Within PBEsol, W4HfCN4 [R3m] is found to have a density of states within about 0.2 eV of the Fermi energy of 0.532 states/eV per atom.

WMoCuAl5 [P4/mmm] (-0.8% biaxial strain in the (001) plane) was studied in revTPSS (remark: doubtful), where its density of states within about 0.2 eV of the Fermi energy equals 0.122 states/eV per atom.

Within PBEsol, TmCd [Pm-3m] (on the lattice of TmZn) (remark: doubtful) is found to have a density of states within about 0.2 eV of the Fermi energy of 3.786 states/eV per atom.

PtCuAl4 [P4/mmm] was studied in r2SCAN, where its density of states within about 0.2 eV of the Fermi energy equals 0.335 states/eV per atom.

Within WC, Fe6Ga2C [P4/mmm] is found to have a density of states within about 0.2 eV of the Fermi energy of 0.713 states/eV per atom, a near-EF spin polarization of -69.54 % and a maximum local spin moment of 2.093 μ_B.

Within vdW-DF, CuScSbCl [R3m] (remark: doubtful) is found to have a density of states within about 0.2 eV of the Fermi energy of 0.333 states/eV per atom.

AgAl [R-3m] (+2.4% biaxial strain in the (0001) plane) was studied in rSCAN, where its density of states within about 0.2 eV of the Fermi energy equals 0.328 states/eV per atom and its average electron speed at the Fermi level equals 10.70 10⁵ m/s.

Within PBEsol, IrPt3Ge2Si2 [Pm] is found to have a density of states within about 0.2 eV of the Fermi energy of 0.271 states/eV per atom.

Within PBE, AuCuV2Se4 [P-6m2] (at 5 GPa) is found to have a density of states within about 0.2 eV of the Fermi energy of 0.437 states/eV per atom.

Hf3Ta3C4 [P3m1] was studied in r2SCAN+rVV10, where its density of states within about 0.2 eV of the Fermi energy equals 0.413 states/eV per atom.

BaSrCoNiO5 [Pmmm] (at 6 GPa) was studied in LDA, where its density of states within about 0.2 eV of the Fermi energy equals 0.750 states/eV per atom, its near-EF spin polarization equals -72.22 % and its maximum local spin moment equals 1.836 μ_B.

Within rSCAN, Au2PdIn [P4/mmm] (-1% biaxial strain in the (001) plane) is found to have a density of states within about 0.2 eV of the Fermi energy of 0.388 states/eV per atom and an average electron speed at the Fermi level of 7.758 10⁵ m/s.